Calculations on an adlayer of PhEt on Mo(321) (1.67 nm² cell, PhEt: ethylbenzene) with RPBE//rev-vdW-DF2 (remark: not checked against measurements) yield a mean adsorption energy per adsorbate (negative if bound) (0.6 per nm²) of -0.94 eV, a mean adsorption energy per adsorbate (negative if bound) (1.2 per nm²) of -0.83 eV, a mean adsorption energy per adsorbate (negative if bound) (1.8 per nm²) of -0.80 eV and a mean adsorption energy per adsorbate (negative if bound) (2.4 per nm²) of -0.25 eV.
Calculations on CH3 adlayer on the Si-terminated WSi2(112) surface (tetragonal phase) (1.24 nm² of surface per periodic cell) with rev-vdW-DF2 (remark: not checked against measurements; the surface itself rearranges; at best metastable in rev-vdW-DF2) yield a mean adsorption energy per adsorbate (negative if bound) (11.3 per nm²) of -1.81 eV.
Calculations on an adlayer of dmbd on Al-terminated RuAl(100) (1.61 nm² cell, dmbd: 2,3-dimethylbutadiene) with RPBE//rev-vdW-DF2 (remark: not checked against measurements) yield a mean adsorption energy per adsorbate (negative if bound) (0.6 per nm²) of -0.88 eV, a mean adsorption energy per adsorbate (negative if bound) (1.2 per nm²) of -0.86 eV, a mean adsorption energy per adsorbate (negative if bound) (1.9 per nm²) of -0.66 eV and a mean adsorption energy per adsorbate (negative if bound) (2.5 per nm²) of -0.39 eV.
Calculations on an adlayer of iPr-dad on Al/Co-terminated CoAl(110) (1.6 nm² cell, iPr-dad: 1,4-diisopropyl-1,4-diazabutadiene) with r2SCAN+rVV10//rev-vdW-DF2 (remark: not checked against measurements; at best metastable in rev-vdW-DF2; a forced packing, past saturation; the energy of spin polarization is rev-vdW-DF2's; the slab's lower magnetic state isn't used) yield a mean adsorption energy per adsorbate (negative if bound) (3.1 per nm²) of -0.51 eV.
Calculations on an adlayer of CH3 on Si-terminated NbSi2(10-12) (1.53 nm² cell) with r2SCAN+rVV10//rev-vdW-DF2 (remark: not checked against measurements) yield a mean adsorption energy per adsorbate (negative if bound) (0.7 per nm²) of -2.52 eV, a mean adsorption energy per adsorbate (negative if bound) (2.6 per nm²) of -2.48 eV, a mean adsorption energy per adsorbate (negative if bound) (3.9 per nm²) of -2.44 eV and a mean adsorption energy per adsorbate (negative if bound) (5.2 per nm²) of -2.42 eV.
Calculations on NH3 adlayer on the Si-terminated MoSi2(112) surface (tetragonal phase) (1.24 nm² of surface per periodic cell) with rev-vdW-DF2 (remark: not checked against measurements) yield a mean adsorption energy per adsorbate (negative if bound) (0.8 per nm²) of -0.94 eV, a mean adsorption energy per adsorbate (negative if bound) (3.2 per nm²) of -0.64 eV and a mean adsorption energy per adsorbate (negative if bound) (4.8 per nm²) of -0.51 eV.
With optB88-vdW//rev-vdW-DF2, we obtain for an adlayer of atomic Zn on Cu(111) (0.9 nm² cell) (remark: not checked against measurements) a mean adsorption energy per adsorbate (negative if bound) (1.1 per nm²) of -1.08 eV and a mean adsorption energy per adsorbate (negative if bound) (17.7 per nm²) of -1.37 eV.
Calculations on CH3 adsorbed on Pt(111) (1.29 nm² of surface per periodic cell) with r2SCAN+rVV10//rev-vdW-DF2 yield a mean adsorption energy per adsorbate (negative if bound) (0.8 per nm²) of -2.25 eV, a mean adsorption energy per adsorbate (negative if bound) (3.1 per nm²) of -2.22 eV, a mean adsorption energy per adsorbate (negative if bound) (4.7 per nm²) of -2.20 eV, a mean adsorption energy per adsorbate (negative if bound) (6.2 per nm²) of -2.17 eV, a mean adsorption energy per adsorbate (negative if bound) (7.8 per nm²) of -2.08 eV and a mean adsorption energy per adsorbate (negative if bound) (9.3 per nm²) of -1.94 eV.
With rev-vdW-DF2, we obtain for CO adsorbed on W(110) (1.14 nm² of surface per periodic cell) a mean adsorption energy per adsorbate (negative if bound) (0.9 per nm²) of -2.05 eV, a mean adsorption energy per adsorbate (negative if bound) (3.5 per nm²) of -2.10 eV, a mean adsorption energy per adsorbate (negative if bound) (5.3 per nm²) of -2.02 eV, a mean adsorption energy per adsorbate (negative if bound) (7.0 per nm²) of -1.99 eV, a mean adsorption energy per adsorbate (negative if bound) (8.8 per nm²) of -1.96 eV and a mean adsorption energy per adsorbate (negative if bound) (10.5 per nm²) of -1.95 eV.
Calculations on NO adsorbed on Ru(0001) (1.02 nm² of surface per periodic cell) with r2SCAN+rVV10//rev-vdW-DF2 (remark: lies above a mixture of thinner and denser layers in rev-vdW-DF2) yield a mean adsorption energy per adsorbate (negative if bound) (5.9 per nm²) of -2.69 eV.
With RPBE//rev-vdW-DF2, we obtain for NH3 adlayer on Si-terminated CoSi2(111) (1.12 nm² of surface per periodic cell) (remark: not checked against measurements; at best metastable in rev-vdW-DF2) a mean adsorption energy per adsorbate (negative if bound) (5.4 per nm²) of 0.11 eV.
Calculations on N(CH3)3 on RhAl(110) with mixed Al/Rh termination (1.01 nm² of surface per periodic cell) with optB88-vdW//rev-vdW-DF2 (remark: not checked against measurements) yield a mean adsorption energy per adsorbate (negative if bound) (1.0 per nm²) of -1.12 eV, a mean adsorption energy per adsorbate (negative if bound) (2.0 per nm²) of -1.04 eV and a mean adsorption energy per adsorbate (negative if bound) (3.0 per nm²) of -0.81 eV.